Calculated properties

Within HSE06, gamma-nickel orthosilicate (remark: doubtful: two programs disagree under PBEsol) is found to have a calculated band gap of 4.61 eV. HfZr2TiN2 in Amm2 was studied in HSE06, where its density of states within about 0.2 eV of the Fermi level equals 0.344 states/eV per atom.